## zincblende cadmium telluride, Al interstitial, under the most favourable growth conditions for the dopant, Δμ_Al = 0 eV relative to the elemental phase
r²SCAN+rVV10 with HSE06 band edges + a hydrogenic model with r²SCAN's band mass results
remark: a lower state may be missing; not checked against measurements
formation energy at the VBM for charge state 0: 2.49 eV

## Zn_Hf near the a-HfO2/a-InGa3Zn2O8 interface, within a-HfO2, 1.3 Å beyond interface 2, first shell of 6 O
HISS results
remark: one site in one model; a metastable level in HSE06; a broken-symmetry spin state; the same calculation in HSE06 missed its lab check
E_t − E_v (+1/0), a-InGa3Zn2O8: 0.96 eV

## Si diffusion along the (21-31) twin boundary in hcp Ru
PBEsol results
remark: the same calculation in r2SCAN missed its lab check
segregation energy referenced to the solute's lowest-energy site in bulk Ru (negative values favor segregation): -1.16 eV

## rutile SnO2 (P42/mnm), Hg on Sn's site, in its lowest form at each charge
r2SCAN results
remark: the supercell may bias an open shell's anisotropy; not checked against measurements
lowest of the three principal elastic dipole components, charge +1, Fermi level pinned to the VBM (positive = lattice dilation): -2.7 eV
elastic dipole tensor, middle principal component, q = +1, E_F at VBM, positive if the defect expands the lattice: 2.3 eV
P_1 in the +1 charge state for E_F = E_v (elastic dipole principal values ordered P_1 ≥ P_2 ≥ P_3, positive for dilatation of the crystal): 9.5 eV

## Ge4SeS3 (P-1), As replacing S, ordered alloy, Wyckoff position 2i, coordinated by 3 Ge at an average distance of 2.44 Å
DD-RSH-CAM results
remark: a further charge may be stable; this method missed its lab check
lowest stable net charge: -1 e

## monoclinic hafnium dioxide, Se replacing O, charge -1, spin 1/2, on the O site with 3 Hf at a mean 2.08 Å, about C1 symmetry, nucleus: Hf with 6 O at 2.13 to 2.25 Å and 1 Se at 2.47 Å, with the most spin
DD-PBE0 on HSE06 geometries results
atomic spin population (Voronoi partitioning): 0.335 electrons

## oxidative attack of aqueous H2O2, together with HF, on the Si–Ge bond of the SiGe model cluster SiH(OH)2-GeH3, multi-step oxidation pathway, 3 extra explicit waters, 1 mol L⁻¹ pre-associated etchant
ωB97M-V/SMD//B3LYP-D4 results
remark: this method missed its lab check; ωB97M-V's barriers for Ge and SiGe are far above those from measured etch rates
Gibbs free energy barrier at 25 °C (largest rise from the reactants or any preceding minimum): 85.3 kJ mol⁻¹
log10 of the per-bond transition state theory rate in s⁻¹ at 25 °C with 1 M preformed etchant complex: -2.2

## surface reaction SiH3Cl_ad → SiH2Cl_ad + H_ad on Si-terminated TaSi2(10-12) in the presence of 7.9 coadsorbed Br per nm², supercell area of 1.53 nm²
r²SCAN+rVV10//rev-vdW-DF2 results
remark: the same calculation in rev-vdW-DF2 missed its lab check on clean surfaces' barriers; the surface itself rearranges; an adsorbed state may be short-lived; the layer has a lower arrangement that the search missed; may include a further rebuilding of the surface
activation energy from the adsorbed reactant: 1.10 eV

## hexagonal lanthanum(III) oxide (P-3m1), Co replacing La, μ_tot(q = +2) = 6 μB, μ_tot(q = +1) = 5 μB
HISS results
remark: the same atoms are lower as another defect; the spin is unsure
mass-weighted displacement ΔQ between charge states +2 and +1: 3.65 amu^½ Å
largest atomic displacement between the +2 and +1 charge states: 0.26 Å

## (N2)_i in a-GaZnO (Ga:Zn = 1:1), E_F at the CBM, relative to N2 gas
HISS results
remark: a learned potential made the glass; not checked against measurements; without dispersion
σ(E_f) across void-adjacent sites for q = 0: 0.30 eV

## tantalum mononitride (P-6m2), Cd_{i} diffusion
r2SCAN results
QTAIM charge of Cd in the ground-state configuration: 0.30 e
Cd magnetic moment in the lowest-energy configuration: 0 μ_B
defect relaxation volume in the ground state: 30.1 Å³
shortest Cd-N distance in the lowest-energy state: 2.14 Å
shortest Cd-Ta distance in the lowest-energy state: 2.27 Å

## Sb atom dissolved interstitially in amorphous Si3N4, q = -1 e, Fermi level in mid-gap, arithmetic mean over the global-minimum sites of the cells
DD-PBE0 on r²SCAN geometries results
remark: not checked against measurements; a learned potential made the glass; the guest binds to a flaw of the glass in some cells
solution energy referenced to the isolated Sb atom: 0.88 eV

## bimolecular gas-phase exchange BBr3 + Al(CH3)2Cl → BBr2Cl + Al(CH3)2Br
PBE0-D3(BJ)//ωB97X-D3(BJ) results
remark: not checked against measurements
Δ_rH(298 K): -10.7 kJ mol⁻¹

## single Ga adatom on monolayer WS2
rev-vdW-DF2 results
remark: the same calculation in r2SCAN+rVV10 missed its lab check on barriers
E_a for hopping along the fast-diffusion direction: 0.108 eV

## iron (Im-3m), tensile loading in the [110] direction, uniaxial stress state
PBEsol results
remark: functionals differ widely for this metal
true stress σ at a tensile strain of 1%: 2.89 GPa
true stress σ at a tensile strain of 2.5%: 7.01 GPa
true stress σ at a tensile strain of 5%: 13.1 GPa
true stress σ at a tensile strain of 7.5%: 18.2 GPa
true stress σ at a tensile strain of 10%: 23.2 GPa
true stress σ at a tensile strain of 12.5%: 27.1 GPa

## P at the Ir/TaN coincidence phase boundary, (111) plane of Ir against the N-terminated (0001) plane of WC-type TaN, area per solute 1.02 nm², supercell with 16:13 surface cells, rotation angle 13.9°, in-plane strains in TaN of 2.7% and 2.7%
r2SCAN results
remark: not checked against measurements; an idealized interface, with no sites tried inside the TaN; the fracture surfaces are metastable
ΔE_seg (free surface) for a solute moving from a bulk Ir substitutional site onto the TaN fracture surface, negative if bound: -2.35 eV

## low-density a-InGaZnO4 (ρ = 5.24 g/cm³), Zn atom (bonded to 4 O and 1 H; to 4 O without the defect; 1.94 Å from the defect) at an O vacancy with one H 3.1 Å away (charge -1; as H on metal; the missing O was bonded to 1 In, 2 Ga and 1 Zn; the metals nearest to the vacant site are Zn at 1.6 Å, In at 2.0 Å, Ga at 2.3 Å, In at 3.2 Å and Ga at 3.4 Å)
LAK on r²SCAN geometries results
remark: such values missed their lab check; a learned potential made the glass; it may ionize in a larger cell; metals trap two of the electrons, and in HSE06 such forms are almost never as stable as charge +1
⁶⁷Zn NQCC (C_Q): 39.7 MHz

## β-Si3N4(0001) with 6.0 NH2/nm² and 6.0 NH/nm², band of the rock of CH3 bonded to N (mixed with the antisymmetric deformation of CH3 bonded to N; the highest in wavenumber of 3 such; one mode per cell) at the reacting site after the step N-Hf(NH2)(NMe2)2* + NH3 → N-Hf(NH2)2(NMe2)* + HNMe2 (earlier: Hf(NMe2)4 binds at N-H and loses NMe2 as HNMe2, then NH3 replaces the grafted group's NMe2 with NH2, releasing HNMe2), 1.5 nm² surface cell
r²SCAN+rVV10 results
remark: such values missed their lab check in r2SCAN+rVV10; the product may have lower forms
harmonic frequency: 1263 cm⁻¹

## bulk solid PbF2 (Fm-3m), etch reaction PbF2(s) + H2(g) → PbHF(g) + HF(g)
RPBE//r²SCAN+rVV10 results
remark: only r2SCAN+rVV10 has a lab check's verdict
ΔE_overall per atom removed: 2.59 eV

## Si-rich a-SiN:H (13% H) containing one added Ga atom, mean of per-cell minimum-energy sites
r2SCAN results
remark: not checked against measurements; the glass is a bond-switching model
trap level E_t − E_v (0/+): 1.71 eV

## 4H-silicon carbide, defect pair of a Si-on-C antisite defect and Cl replacing C, 4H polytype, charge +2, spin 1/2, on the hexagonal site of C and the quasi-cubic site of C, about Cs symmetry, nucleus: Si with 4 C at 1.88 to 1.92 Å and 1 Si at 2.62 Å, 2.62 Å from the atom with the most spin
PBEsol on HSE06 geometries results
atomic spin population (Voronoi partitioning): 0.049 electrons

## monoclinic zirconium oxide (P21/c), defect pair of Mg replacing Zr and Cl replacing O, charge 0, spin 1/2, on the O site with 3 Zr at a mean 2.09 Å, about C1 symmetry, nucleus: O with 2 Zr at 2.14 to 2.15 Å and 1 Mg at 2.33 Å, with the most spin
HSE06 results
remark: this charge is never the stable one
¹⁷O isotropic hyperfine coupling constant: -46.5 MHz
¹⁷O dipolar hyperfine coupling T (A∥ = a_iso + 2T): -119 MHz
¹⁷O quadrupole coupling constant: -13.6 MHz
EFG asymmetry parameter η: 0.26
atomic spin population (Voronoi partitioning): 0.776 electrons
integrated s spin density inside the atomic PAW sphere: 0.011 electrons

## amorphous oxide of In and Zn in the atomic ratio 1:2, O atom (bonded to 2 In and 2 Zn; 3.24 Å from the defect) at an O vacancy holding one H (charge +1; as H on metal; the missing O was bonded to 4 Zn; nearest metals Zn at 1.9 Å, Zn at 1.9 Å, Zn at 2.0 Å, Zn at 2.5 Å and Zn at 3.5 Å)
r2SCAN results
remark: not checked against measurements; a learned potential made the glass; without the cell's charged background, about 0.2 eV higher per unit of positive charge; with the core hole its sign may differ
initial-state O 1s core-level binding energy shift relative to the O average in the defect-free film: 0.24 eV
initial-state O 1s core-level binding energy shift relative to the same atom in the defect-free structure: 0.06 eV

## gas-phase dissociative ionization e⁻ + SbH(iPr)2 → SbH(iPr) + iPr⁺ + 2 e⁻
ωB97M-V//ωB97X-D3(BJ) results
remark: not checked against measurements
thermochemical threshold at 0 K: 9.41 eV